Simulation summary

When W3Ru2 (space group R-3m) is calculated with LDA (remark: doubtful: it includes the strain energy of another functional's geometry), the ΔH_f is 0.27 eV per atom.